Computed values

## LaCuTi₂O₆ in P4/mmm
revPBE results
calculated Eg: 1.03 eV

## Ta2AsP in Imm2
DFT (PBE) results
compression modulus: 189 GPa